Computed values

At the NEVPT2 level, wolframite-type MgWO4 [P2/c] shows an energy of Ni²⁺'s ³T2 band of 0.923 eV, an energy of Ni²⁺'s ³T1(F) band of 1.61 eV and an energy of Ni²⁺'s ³T1(P) band of 3.25 eV.

According to NEVPT2, β-MgMoO4 [C2/m] has an energy of Ni²⁺'s ³T2 band of 0.953 eV, an energy of Ni²⁺'s ³T1(F) band of 1.62 eV and an energy of Ni²⁺'s ³T1(P) band of 3.26 eV.

According to NEVPT2, LiNbO3-type zinc metatitanate [R3c] has an energy of Ni²⁺'s ³T2 band of 1.089 eV, an energy of Ni²⁺'s ³T1(F) band of 1.84 eV and an energy of Ni²⁺'s ³T1(P) band of 3.42 eV.

According to NEVPT2, Mg<sub>2</sub>Ti<sub>3</sub>O<sub>8</sub> [P6<sub>3</sub>mc] has an energy of Ni²⁺'s ³T2 band of 1.006 eV, an energy of Ni²⁺'s ³T1(F) band of 1.71 eV and an energy of Ni²⁺'s ³T1(P) band of 3.32 eV.

According to NEVPT2, magnesium selenate [Cmcm] has an energy of Ni²⁺'s ³T2 band of 0.875 eV, an energy of Ni²⁺'s ³T1(F) band of 1.53 eV and an energy of Ni²⁺'s ³T1(P) band of 3.19 eV.